DFT results

When Au_Pd in RuPdP in F-43m (1/8 substitution) is calculated with MS0 (remark: doubtful: it includes the strain energy of another functional's geometry), the substitutional energy is 1.19 eV.